DFT results

| Crystal | Space group | Functional | Result |
|---|---|---|---|
| Ac2O2BrCl | P4mm | PBEsol | highest zone-centre vibration of the computed cell 487.3 cm⁻¹; energy of mixing from AcOBr and AcOCl in the P4/nmm structure 5.490 meV/atom |
| Cs2ThI2Br4 | I4/mmm | PET-OMat-S (machine-learned potential) | highest zone-centre vibration of the computed cell 181.9 cm⁻¹ |
| CsRbSrSe2O8 | R3m | MACE-MPA-0 (machine-learned potential) | highest zone-centre vibration of the computed cell 832.6 cm⁻¹ |
| LaYLu4N6 | C2 | PBEsol | highest zone-centre vibration of the computed cell 572.9 cm⁻¹ |
| Tl5AgO2S | P4/mmm | MACE-MPA-0 (machine-learned potential) | highest zone-centre vibration of the computed cell 479.6 cm⁻¹ |
| Ag2TeSO6 | Cm | SevenNet-l3i5+D3(BJ) (machine-learned potential) | highest zone-centre vibration of the computed cell 877.2 cm⁻¹ |
| Sb4SiS8 | F-43m | PBEsol | highest zone-centre vibration of the computed cell 462.9 cm⁻¹; median energy of the optical transitions 3.606 eV; Poisson's ratio (Hill average) 0.426; longitudinal speed of sound in a polycrystal 3.579 km/s; transverse speed of sound in a polycrystal 1.285 km/s; elastic Debye temperature 148.3 K |
| Ce2Pt5RhB2 | I4/mmm | SevenNet-0 (machine-learned potential) | highest zone-centre vibration of the computed cell 480.5 cm⁻¹ |
| GaAl2B2P2N3 | Cm | PET-MAD-S 1.6 (machine-learned potential) | highest zone-centre vibration of the computed cell 909.5 cm⁻¹ |
| Sr2Ag4Te3S | Amm2 | PET-MAD-S 1.6+D3(BJ) (machine-learned potential) | highest zone-centre vibration of the computed cell 187.6 cm⁻¹ |
| La2Pd4ZnHg3 | C222 | MACE-MPA-0 (machine-learned potential) | highest zone-centre vibration of the computed cell 184.6 cm⁻¹; energy of mixing from LaPd2Zn2 and LaPd2Hg2 in the I4/mmm structure 2.543 meV/atom |
| Sb2Ge2O7 | C2/m | SevenNet-l3i5 (machine-learned potential) | highest zone-centre vibration of the computed cell 854.7 cm⁻¹ |